PBEsol gives Sc4InGaN6 (Pm) (remark: doubtful) a hole effective mass mh* harmonically averaged over directions of 0.571 m₀. PBEsol predicts that LaPb2TaO6 (C2/m) (+1.2% biaxial strain in the (001) plane) has a hole effective mass mh* harmonically averaged over directions of 0.800 m₀, a total energy per atom referenced to zero strain of 1.703 meV per atom and an average in-plane normal stress (+ tensile, − compressive) of 1.504 GPa. SCAN predicts that Sc2GaAlO6 (Cm) (remark: doubtful) has a hole effective mass mh* harmonically averaged over directions of 1.786 m₀. LDA predicts that Zn3InGaO6 (R3m) has a hole effective mass mh* harmonically averaged over directions of 0.836 m₀.